Computed values

With binary-encounter-Bethe (BEB) theory on Hartree-Fock orbitals with an ωB97M-V threshold, we obtain for gaseous SiCl2(thf) (name: dichloro(tetrahydrofuran)silicon) (remark: not checked against measurements) a σ_ion (total, electron impact, 10 eV) of 0.453 Å², a σ_ion (total, electron impact, 12 eV) of 1.06 Å², a σ_ion (total, electron impact, 15 eV) of 3.07 Å², a σ_ion (total, electron impact, 20 eV) of 7.40 Å², a σ_ion (total, electron impact, 30 eV) of 13.8 Å² and a σ_ion (total, electron impact, 50 eV) of 19.2 Å².

Calculations on the gas-phase reaction Ta(O)Et3 → Ta(O)HEt2 + C2H4 with transition-state theory on PBE0-D3(BJ)//ωB97M-V (remark: not checked against measurements; the saddle lies below the separated products) yield a log10 of the high-pressure-limit rate constant in s⁻¹ at 200 °C of -3.2, a log10 of the high-pressure-limit rate constant in s⁻¹ at 300 °C of -0.6 and a log10 of the high-pressure-limit rate constant in s⁻¹ at 400 °C of 1.3.

With r²SCAN with semicore states, we obtain for a Ga atom (bonded to 4 O at 1.83 to 1.97 Å) in InGaZnO₄ (amorphous, low density, 4.75 g/cm³) (quenched, defect-free, sample ID 8) (remark: such values missed their lab check; a learned potential made the glass) a ⁷¹Ga quadrupole coupling constant (C_Q) of 23.9 MHz.

With rev-vdW-DF2, we obtain for Ti(CH3CH(CH3)O)3(CH3C(CH3)O) adsorbed on Si/Ti-terminated C54-TiSi2(131) (axes a < b < c) a net Bader charge of the adsorbate of -1.30 e, a change in work function due to adsorption of one adsorbate per 1.84 nm² of -0.77 eV and a highest unscaled harmonic adsorbate frequency ω_max of 3048 cm⁻¹.

Calculations on the aqueous-phase oxidation of the germanium–silicon bond in Ge(SiH₃)(OH)₂-SiH₃ (a model cluster for SiGe) using H₂O₂ as the oxidant along with HF (stepwise oxidation mechanism, with 3 additional explicit waters, etchant as a preformed complex at 1 M) with B3LYP-D4/C-PCM (remark: this method missed its lab check; ωB97M-V's barriers for Ge and SiGe are far above those from measured etch rates) yield a ΔG at 25 °C from the lower to the upper of the two points defining the ωB97M-V barrier of 61.4 kJ/mol.

With RPBE ΔSCF on r²SCAN+rVV10 geometries, we obtain for an S atom (in CHOS; bonded to C, and to 3 Ru of the surface) of reacted COS (turned into CHOS (with H from the slab, on Ru)) on Ru(0001) with one fcc-bound H atom per top-layer Ru atom (coverage 0.99 × 10¹⁴ cm⁻²) (remark: not checked against measurements; other products may be lower) a S 2p3/2 binding energy plus the adsorbate-free surface's work function minus the 2p3/2 binding energy of S bonded to C in gaseous COS of -3.47 eV.

With transition-state theory on rev-vdW-DF2//r²SCAN+rVV10, we obtain for WCl5 adsorbed on a-SiO₂ with a surface OH coverage of 4.1 per nm² (1.45 nm² supercell, gas pressure 10 Pa) (remark: not checked against measurements; one patch of a glass that a learned potential made; the slab has a lower form) a log10(θ) at adsorption-desorption equilibrium for the intact molecule, 250 °C, reactions ignored of -5.2.

Calculations on an F atom (bonded to W, and to Hf of the surface; one of 2 alike) of intact adsorbed WF6 on clean (1̄11)-oriented monoclinic HfO₂ surface (coverage 0.76 × 10¹⁴ cm⁻²) with r²SCAN on r²SCAN+rVV10 geometries (remark: at best metastable, as a reacted form is lower) yield a net Bader charge of the fluorine atom in the ground state of -0.73 e, a Bader atomic charge q(F) in the core-hole final state, hole charge counted of -0.02 e, an adsorbate's uptake of Bader electrons in response to core ionisation (overstates the charge transfer) of 0.19 and an initial-state ΔBE(F 1s) range across like atoms (max − min) of 0.10 eV.

With a collision-limit estimate on CCSD(T)//PBE0-D3(BJ), we obtain for the gas-phase reaction CoI(CO)4 → Co(CO)4 + I (remark: not checked against measurements; a large T1 diagnostic) a common logarithm of an upper bound on the high-pressure-limit rate constant in s⁻¹ at 200 °C of -1.2, a common logarithm of an upper bound on the high-pressure-limit rate constant in s⁻¹ at 300 °C of 2.0 and a common logarithm of an upper bound on the high-pressure-limit rate constant in s⁻¹ at 400 °C of 4.2.

Calculations on the reaction N-H* + GaMe3 → N-GaMe2* + CH4 (first ligand exchange) on Si(100)-(2×1):NH₂,H (1 NH₂ + 1 H per dimer, all NH₂ on one side of the row) (simulation box cross-sectional area: 1.18 nm2) with r²SCAN+rVV10 (remark: its k-points omit Γ, so the gap may be too wide) yield a position of the reacted slab's lowest empty electronic state relative to E_vac after release of any product gas of -3.32 eV.

With r²SCAN+rVV10, we obtain for the reaction SiH2Cl* → SiH* + HCl(g) (elimination from an adsorbed fragment; the group's Cl leaves with one of its own H atoms) at the two atoms of one dimer (Ge-SiH2Cl and Ge-H) on H-terminated Ge(001)-(2×1) except at the reaction site (slab model with a 2.56 nm² lateral cell) a zero-point-energy correction to the energy barrier from the initial state of the path of -0.13 eV and a ZPE(separated products) − ZPE(initial state) of -0.10 eV.

With DFT (r2SCAN), we obtain for cubic InAs in F4̄3m ([110] tensile deformation with full transverse and shear relaxation) a transverse strain ε⊥ orthogonal to [001] and the load under an applied tensile strain of 1% of -0.1 %, a transverse strain ε⊥ orthogonal to [001] and the load under an applied tensile strain of 2.5% of 0.0 %, a transverse strain ε⊥ orthogonal to [001] and the load under an applied tensile strain of 5% of 0.0 %, a transverse strain ε⊥ orthogonal to [001] and the load under an applied tensile strain of 7.5% of 0.1 %, a transverse strain ε⊥ orthogonal to [001] and the load under an applied tensile strain of 10% of 0.2 % and a transverse strain ε⊥ orthogonal to [001] and the load under an applied tensile strain of 12.5% of 0.3 %.